Simulation summary

Q: What does r2SCAN give for Mg1 Sc6 Y1 in P-6m2?
A: The real dielectric function ε_1(633 nm) is -1.6 and the imaginary part of the relative permittivity at 633 nm is 18.

Task: estimate the r2SCAN result for Ga1 Mg8 Rh2 in C2/m.
Answer: real dielectric function ε_1(633 nm) -10 and imaginary part of the relative permittivity at 633 nm 26

Q: What does r2SCAN give for In4 Pt1 Sr1 in Pmma?
A: The real dielectric function ε_1(633 nm) is -11 and the imaginary part of the relative permittivity at 633 nm is 30.

Task: estimate the r2SCAN result for Sr2PdAu7 in P-4m2.
Answer: real dielectric function ε_1(633 nm) -0.89 and imaginary part of the relative permittivity at 633 nm 15

Q: What does r2SCAN give for Fe1 Si3 in P2_1/m?
A: The real dielectric function ε_1(633 nm) is 16 and the imaginary part of the relative permittivity at 633 nm is 20.

Q: What does r2SCAN give for Pt1 Ta5 W4 in P4/mmm?
A: The real dielectric function ε_1(633 nm) is -3.9 and the imaginary part of the relative permittivity at 633 nm is 23.

Q: What does r2SCAN give for double perovskite Ba2YReO6?
A: The real dielectric function ε_1(633 nm) is 4.1 and the imaginary part of the relative permittivity at 633 nm is 0.05.

Task: estimate the r2SCAN+rVV10 result for Zr2SiAsTe2 in P-4m2.
Answer: real dielectric function ε_1(633 nm) 13 and imaginary part of the relative permittivity at 633 nm 12

Task: estimate the r2SCAN result for Ca1 In1 Rh4 in F-43m.
Answer: real dielectric function ε_1(633 nm) -16 and imaginary part of the relative permittivity at 633 nm 26

Task: estimate the r2SCAN result for Mg2Pt2Al3 in C2/m.
Answer: real dielectric function ε_1(633 nm) -1.8 and imaginary part of the relative permittivity at 633 nm 20

Task: estimate the r2SCAN+rVV10 result for In4 P1 Sb3 in Pmm2.
Answer: real dielectric function ε_1(633 nm) 16 and imaginary part of the relative permittivity at 633 nm 12

Task: estimate the r2SCAN result for MoIr3 in P63/mmc.
Answer: real dielectric function ε_1(633 nm) 14 and imaginary part of the relative permittivity at 633 nm 39

Q: What does r2SCAN give for C3 Ga1 V4 in P6_3/mmc?
A: The real dielectric function ε_1(633 nm) is 0.77 and the imaginary part of the relative permittivity at 633 nm is 27.

Q: What does r2SCAN give for Au7In2Bi in Cmmm?
A: The real dielectric function ε_1(633 nm) is -15 and the imaginary part of the relative permittivity at 633 nm is 19.

Task: estimate the r2SCAN result for Ag1 Ga1 In2 Sn1 in P4/nmm.
Answer: real dielectric function ε_1(633 nm) -40 and imaginary part of the relative permittivity at 633 nm 21

Task: estimate the r2SCAN result for C1 Hf2 Sb1 in R-3m.
Answer: real dielectric function ε_1(633 nm) 1.1 and imaginary part of the relative permittivity at 633 nm 13